Compound; Space group; Case; Method; Remark; Result; measured
PtSe4W; Pmn2_1, #31; same cell size and shape as WSnSe4; LDA; -; DOS near E_F (about ±0.4 eV) 0.543 states/eV per atom; -
Al8CuNi6Pt; Pmmm, #47; -1% strain applied along the [001] axis; LDA; -; "DOS near E_F (about ±0.4 eV) 0.340 states/eV per atom; elastic strain energy 0.197 meV per atom; longitudinal stress in uniaxial tension (+) or compression (−) -0.724 GPa"; -
Hf2N7Ti2Zr3; C2/m, #12; -; PBE; -; DOS near E_F (about ±0.4 eV) 0.365 states/eV per atom; -
C6Ta5Ti; Pmmm, #47; -; r2SCAN+rVV10; -; DOS near E_F (about ±0.4 eV) 0.296 states/eV per atom; -
Ni3RuSi8; Cmmm, #65; under biaxial strain of +1% in the (001) plane; LAK; -; DOS near E_F (about ±0.4 eV) 0.205 states/eV per atom; -
C2SiW; P3m1, #156; pressure: 16 GPa; PBEsol; -; DOS near E_F (about ±0.4 eV) 0.317 states/eV per atom; -
Al3Ga3N4P2; Cm, #8; -; PBE; -; DOS near E_F (about ±0.4 eV) 0.032 states/eV per atom; -
CoPd; R-3m, #166; under biaxial strain of -2.25% in the (0001) plane; AM05; not the ground state; "DOS near E_F (about ±0.4 eV) 1.454 states/eV per atom; highest spin magnetic moment among all atomic sites 1.899 μ_B"; unstrained CoPd (phase not stated): ordered moment = 2 μB (for Co, neutron diffraction)